First-principles data

Task: estimate the MACE-MPA-0 (machine-learned potential) result for K₃Pb in Pm3̄m.
Answer: energy of mixing from K and Pb in the Fm-3m structure -14.64 meV/atom